Calculated properties

1. tetragonal intermetallic Sr3Ca3Cd2 in P4/mmm: r2SCAN energy of formation -0.17 eV per atom
2. trigonal Cs4Ag4Te3Cl2 in P3m1: r2SCAN energy of formation -1.07 eV per atom
3. monoclinic CuMn(HF2)2F2 in P21/c: r2SCAN+U energy of formation -2.07 eV per atom
4. hexagonal intermetallic Sc6CoBi2 in P-62m: PBEsol energy of formation -0.51 eV per atom
5. rhombohedral intermetallic Zr2Mn3Sn in R-3m: PBE energy of formation -0.15 eV per atom
6. orthorhombic intermetallic LuIrBe in Imm2: r2SCAN energy of formation -0.73 eV per atom
7. monoclinic Mg2AlSi2N5 in Cc, spin-paired calculation: r2SCAN energy of formation -1.37 eV per atom
8. rhombohedral KBi(SeO4)2 in R-3: r2SCAN energy of formation -1.10 eV per atom
9. Zr2Cu7 in C2/m: r2SCAN energy of formation -0.17 eV per atom
10. cubic intermetallic Ti4Re3Ru in Im-3m: PBE energy of formation -0.47 eV per atom
11. monoclinic B4C in Cm: PBE energy of formation -0.10 eV per atom [measured: B4C (R-3m): formation enthalpy = -71 kJ/mol (298 K)]
12. orthorhombic thallium titanium fluoride (TlTiF5) in I212121: r2SCAN+U energy of formation -3.21 eV per atom